Compound	Functional	Remark	Result
Hf3Al3C5(0001)/TiN(100) stack	r2SCAN+rVV10	-	work of separation 2.10 J/m²; shortest distance across 1.94 Å; contact potential -0.0682 eV
TiSi2(001) (Fddd)/MgAg(111) stack	r2SCAN+rVV10	-	work of separation 2.09 J/m²; shortest distance across 2.46 Å; contact potential -0.0956 eV
PrSF(001)/Ge(100) stack, lattice match 2	r2SCAN+rVV10	-	work of separation 0.917 J/m²; shortest distance across 2.42 Å; interface dipole 0.0204 eV
Sb(0001) on KBr(110) (rock salt structure)	r2SCAN+rVV10	this method failed a lab check: a work of adhesion's change between two substrates	work of separation 0.200 J/m²; work of adhesion (at most twice the metal's surface energy) 0.203 J/m²; contact angle 109 degrees
Pt(111)/La2Pd2O5(110) stack	r2SCAN+rVV10	this method failed a lab check: work of separation	work of separation 1.89 J/m²
Ti3AlN(111)/MgPdF6(0001) stack	r2SCAN+rVV10	this method failed a lab check: work of separation	work of separation 6.90 J/m²
Mo5Si3(101)/LaMg3(110) stack	r2SCAN+rVV10	-	work of separation 2.75 J/m²; shortest distance across 2.59 Å; contact potential 0.844 eV
ScF3(110)/InP(110) stack	r2SCAN+rVV10	-	work of separation 0.858 J/m²; shortest distance across 2.23 Å; interface dipole 1.83 eV
NdGa2(10-12)/cubic TaN(100) stack	r2SCAN+rVV10	-	work of separation 1.84 J/m²; shortest distance across 2.16 Å; contact potential 0.968 eV
tetragonal MoO2(100)/Zn2PN3(100) stack	r2SCAN+rVV10	this method failed a lab check: work of separation	work of separation 0.851 J/m²
Cmcm HfGe2(010) on I4/mmm Sr2TiO4(001)	r2SCAN+rVV10	this method failed a lab check: work of separation	work of separation 2.31 J/m²
Bi(0001) on W-terminated WC(0001) (tungsten carbide structure)	r2SCAN+rVV10	-	work of separation 1.46 J/m²; contact angle 0 degrees; spacing 2.64 Å
R-3c LaAlO3(10-11) on P42/mnm TiO2(101), fit 2	r2SCAN+rVV10	-	work of separation 1.65 J/m²; shortest distance across 1.90 Å; interface dipole -1.40 eV
Re(10-10)/α-W(110) stack	r2SCAN+rVV10	-	work of separation 5.95 J/m²; shortest distance across 2.45 Å; contact potential -0.183 eV
BaWO4(001)/CaMg2Sb2(0001) stack	r2SCAN+rVV10	-	work of separation 0.852 J/m²; shortest distance across 1.99 Å; interface dipole -0.794 eV
CuAu3(100)/rhombohedral CuAlO2(01-12) stack	r2SCAN+rVV10	this method failed a lab check: work of separation	work of separation 1.15 J/m²
R-3m Bi(0001) on Im-3m Fe(111)	r2SCAN+rVV10	-	work of separation 1.92 J/m²; shortest distance across 2.68 Å; contact potential 0.501 eV
Al(111)/TiSi2(001) (Fddd) stack, lattice match 2	r2SCAN+rVV10	-	work of separation 2.79 J/m²; shortest distance across 2.68 Å; contact potential 0.417 eV
SrWO4(101)/AlInN2(010) [wurtzite (10-10)] stack	r2SCAN+rVV10	-	work of separation 0.877 J/m²; shortest distance across 2.21 Å; interface dipole -1.55 eV
TaSe3(001)/AlP(110) stack	r2SCAN+rVV10	this method failed a lab check: work of separation	work of separation 0.459 J/m²
Pnma SrIn2O4(100) on P63/mmc WSe2(0001)	r2SCAN+rVV10	-	work of separation 0.620 J/m²; shortest distance across 2.76 Å; interface dipole 0.604 eV
Ti5Se4(110)/Cu(100) stack	r2SCAN+rVV10	-	work of separation 1.44 J/m²; shortest distance across 2.51 Å; contact potential -0.901 eV
Ag3Sn(100)/Cd(0001) stack	r2SCAN+rVV10	-	work of separation 1.30 J/m²; shortest distance across 2.99 Å; contact potential 0.799 eV
R-3m B6As(0001) on Pn-3m Cu2O(111)	r2SCAN+rVV10	-	work of separation 2.96 J/m²; shortest distance across 1.45 Å; interface dipole 0.870 eV
I4/mmm Pt2Si(112) on Pnma IrSi(010)	r2SCAN+rVV10	-	work of separation 3.32 J/m²; shortest distance across 2.40 Å; contact potential 0.350 eV
PbI2(0001) [4H polytype]/CdTe(111)A stack, lattice match 2	r2SCAN+rVV10	-	work of separation 0.244 J/m²; shortest distance across 3.44 Å; interface dipole -0.353 eV
ZnV2O6(001)/CaF2(111) stack, lattice match 2	r2SCAN+rVV10	-	work of separation 0.721 J/m²; shortest distance across 2.07 Å; interface dipole 0.747 eV
ScSi(001)/Mo3Ge(100) stack	r2SCAN+rVV10	-	work of separation 3.83 J/m²; shortest distance across 2.36 Å; contact potential -0.387 eV
P63mc CdSe(11-20) on P4/mmm TlAlF4(001)	r2SCAN+rVV10	-	work of separation 0.279 J/m²; shortest distance across 3.24 Å; interface dipole 0.756 eV
MgAg(100)/CaO(100) stack	r2SCAN+rVV10	this method failed a lab check: work of separation	work of separation 1.47 J/m²
RuAl(110) on NbC(001) (rock salt structure)	r2SCAN+rVV10	-	work of separation 2.99 J/m²; work of adhesion (at most twice the metal's surface energy) 2.99 J/m²; contact angle 83.9 degrees; spacing 1.62 Å
MoSe2(0001)/CdZnTe2(100) [zincblende (110)] stack	r2SCAN+rVV10	-	work of separation 0.220 J/m²; shortest distance across 3.51 Å; interface dipole 0.0208 eV